{"formula": "RbCuTiN2", "sg": "No. 115", "xc": "PET-OMAD-S (machine-learned potential)", "remark": "without LO-TO splitting", "ω_max(Γ) [cm^-1]": 540}
{"formula": "MnTe2", "sg": "No. 227", "xc": "GGA-PBE", "near-Fermi-level density of states (DOS, window half-width ≈ 0.4 eV) [states/eV per atom]": 0.517, "spin polarisation near the Fermi level [%]": 7.58, "VRH shear modulus G [GPa]": 12.62, "E_Hill [GPa]": 32.43, "second-order elastic constant C11 [GPa]": 39.84, "second-order elastic constant C12 [GPa]": 17.71}
{"formula": "InGaO3", "sg": "R3c", "case": "+1.5% uniaxial strain along [0001]", "xc": "HSE06@PBE", "calculated minimum direct energy gap [eV]": 3.302, "experimental value": "unstrained InGaO3 (β-Ga2O3 type, C2/m): band gap 3.3 eV (approximate)"}
{"formula": "YGa5N6", "sg": "No. 8", "xc": "MACE-MPA-0 (machine-learned potential)", "VRH shear modulus G [GPa]": 48.52, "E_Hill [GPa]": 129.7, "Hill-averaged Poisson ratio": 0.336, "longitudinal wave velocity of the polycrystalline aggregate [km/s]": 5.851, "isotropic aggregate V_S [km/s]": 2.906, "elastic Debye temperature θ_D [K]": 417.7}